We ran PBEsol+SOC on full-Heusler ZrCo2Ga (space group Fm-3m) (+2% biaxial strain in the (001) plane) and found that its near-Fermi-level density of states (DOS, window half-width ≈ 0.2 eV) is 0.537 states/eV per atom, its largest atomic spin magnetic moment is 0.555 μ_B and its max. abs. orbital moment on a single atom is 0.024 μ_B.